First-principles data

Q: What does ωB97M(2) with measured sublimation enthalpies give for the reaction Mo(PhEt)2(g) → Mo(s) + 2 PhEt(g) (PhEt: ethylbenzene) (remark: the same calculation in ωB97M-V missed its lab check)?
A: The 298 K reaction enthalpy is -1.09 eV.

Task: estimate the ωB97M-V with measured sublimation enthalpies result for the reaction Ni(CH2CHCH2)Cp(g) + 3 CH3CH2OH(g) → Ni(s) + 8/3 CH3CHCH2(g) + 3 CH3CHO(g) (remark: this method missed its lab check).
Answer: 298 K reaction enthalpy -0.44 eV

Task: estimate the CCSD(T) with measured sublimation enthalpies and rev-vdW-DF2's formation energy of the solid result for the reaction 1/2 [ScCl3]2(g) + 4 SiH4(g) → ScSi(s) + 3 SiH3Cl(g) + 7/2 H2(g).
Answer: 298 K reaction enthalpy 1.13 eV

Q: What does CCSD(T) with measured sublimation enthalpies and rev-vdW-DF2's formation energy of the solid give for TiCl4(g) + 2 Si3H8(g) → TiSi2(s) + 2 SiCl2(g) + 4 H2(g) + 2 SiH4(g)?
A: The 298 K reaction enthalpy is 1.40 eV.

Task: estimate the ωB97M-V with measured sublimation enthalpies result for the reaction Co(Me-amd)2(g) + 2 Al(CH3)3(g) → Co(s) + 2 Al(Me-amd)(CH3)2(g) + C2H6(g) (Me-amd: N,N'-dimethylacetamidinate) (remark: this method missed its lab check).
Answer: 298 K reaction enthalpy -4.67 eV

Task: estimate the ωB97M(2) with measured sublimation enthalpies result for the reaction Ru(acac)2(CO)2(g) → Ru(s) + 3 C2H4(g) + 6 CO(g) + H2(g) (acac: acetylacetonate) (remark: the same calculation in ωB97M-V missed its lab check).
Answer: 298 K reaction enthalpy 6.58 eV

Q: What does ωB97M-V with measured sublimation enthalpies and rev-vdW-DF2's formation energy of the solid give for the reaction Cu(hfac)2(g) + Al(CH3CH(CH2)CH3)3(g) → CuAl(s) + 2 Hhfac(g) + 1/2 CH3CH(CH3)CH3(g) + 5/2 CH3C(CH2)CH3(g) (Hhfac: hexafluoroacetylacetone (enol), hfac: hexafluoroacetylacetonate) (remark: this method missed its lab check)?
A: The 298 K reaction enthalpy is 0.34 eV.

Q: What does ωB97M-V with measured sublimation enthalpies and rev-vdW-DF2's formation energy of the solid give for the reaction Co(CO)3(NO)(g) + 2 SiH4(g) → CoSi2(s) + 3 CO(g) + 3 H2(g) + 1/2 N2(g) + H2O(g) (remark: this method missed its lab check)?
A: The 298 K reaction enthalpy is -4.65 eV.

Q: What does CCSD(T) with measured sublimation enthalpies and rev-vdW-DF2's formation energy of the solid give for the reaction MoO2Br2(g) + 3/2 Si2Cl6(g) + 13/2 H2(g) → MoSi2(s) + SiBr2(g) + 9 HCl(g) + 2 H2O(g)?
A: The 298 K reaction enthalpy is 4.40 eV.

Q: What does CCSD(T) with measured sublimation enthalpies and rev-vdW-DF2's formation energy of the solid give for the growth of solid Ti5Si3 from vapor-phase reactants (5 TiF4 + 32 SiHCl3 → Ti5Si3 + 9 SiCl4↑ + 20 SiCl3F↑ + 16 H2↑)?
A: The 298 K reaction enthalpy is -7.29 eV.

Q: What does ωB97M-V with measured sublimation enthalpies and rev-vdW-DF2's formation energy of the solid give for the reaction 2 Ni(CH2CHCH2)Cp(g) + 6 Al(CH3)2Cl(g) → Ni2Al3(s) + 3 Al(CH3)Cl2(g) + 7 C2H2(g) + 11 CH3(g) (remark: this method missed its lab check)?
A: The 298 K reaction enthalpy is 27.34 eV.

Task: estimate the ωB97M(2) with measured sublimation enthalpies result for the net process consuming one WF6(g) and 3/4 Si2H6(g) and releasing 3/2 SiF4(g) and 9/4 H2(g) per atom of solid W deposited (remark: the same calculation in ωB97M-V missed its lab check).
Answer: 298 K reaction enthalpy -5.94 eV

Q: What does ωB97M(2) with measured sublimation enthalpies and rev-vdW-DF2's formation energy of the solid give for the reaction Ti(N(CH3)2)3Cp(g) + 25/8 SiH2I2(g) → TiSi(s) + SiI4(g) + 3 CH3NCH2(g) + 5/2 C2H4(g) + 9/8 SiI2(g) + 17/8 H2(g) (remark: the same calculation in ωB97M-V missed its lab check)?
A: The 298 K reaction enthalpy is 5.30 eV.

Q: What does CCSD(T) with measured sublimation enthalpies give for the reaction Pt(CH3)3Cp(g) + CH3CH2I(g) + 2 H2(g) → Pt(s) + CpH(g) + C2H4(g) + 3 CH4(g) + HI(g)?
A: The 298 K reaction enthalpy is -2.40 eV.

Task: estimate the ωB97M(2) with measured sublimation enthalpies result for the reaction Rh(EtCp)(CO)2(g) + 0.1786 CH3CH2OH(g) → Rh(s) + 5/7 cyclo[C(CHCH3)CHCHCHCH](g) + 2.179 CH2CO(g) (remark: the same calculation in ωB97M-V missed its lab check).
Answer: 298 K reaction enthalpy 3.24 eV

Q: What does ωB97M-V with measured sublimation enthalpies and rev-vdW-DF2's formation energy of the solid give for the reaction NiCp(NO)(g) + 2 SiH2I2(g) → NiSi(s) + CpH(g) + SiI4(g) + 1/2 H2(g) + 1/2 N2(g) + H2O(g) (remark: this method missed its lab check)?
A: The 298 K reaction enthalpy is -5.11 eV.